DFT results

| Compound | Space group | Method | Remark | Formation energy [eV/atom] |
|---|---|---|---|---|
| LaCoSb | I41md | DFT-r2SCAN | - | -0.61 |
| AlIn3P3As | No. 38 | DFT (LDA) | doubtful: it includes the strain energy of another functional's geometry | -0.28 |
| Pd3Ti3GeSi2 | No. 44 | SevenNet-0 (machine-learned potential) | - | -0.67 |
| GaPu | No. 166 | DFT-PBEsol | not the ground state | -0.29 |
| Sn4PbTe5 | I4/m | DFT-r2SCAN | doubtful: it includes the strain energy of another functional's geometry | -0.30 |
| Ta3Ir2PdGaAl2 | Amm2 | PET-MAD-S 1.6 (machine-learned potential) | - | -0.62 |
| Mo2NiCo | P4/mmm | DFT-PBEsol | doubtful | 0.00 |
| Hf2TiTaO8 | C2/m | vdW-DF2 | doubtful: it includes the strain energy of another functional's geometry | -3.59 |
| TiPbZnMgO6 | No. 146 | DFT-HSE06 | doubtful: it includes the strain energy of another functional's geometry | -2.07 |
| Ta2Se5 | No. 65 | DFT-r2SCAN | - | -0.48 |
| Nb3Ir | Pm-3n | MACE-MPA-0 (machine-learned potential) | - | -0.42 |
| Ru2Zr2La | No. 139 | DFT-PBEsol | - | -0.28 |
| FeCdC2O6 | No. 148 | DFT-r2SCAN | - | -1.47 |
| ScLaMgO4 | No. 39 | SCAN | doubtful: it includes the strain energy of another functional's geometry | -3.46 |
| LuNaTe2 | No. 187 | TPSS | doubtful: it includes the strain energy of another functional's geometry | -1.10 |
| Cu15Pt | No. 187 | DFT-HSE06 | - | -0.03 |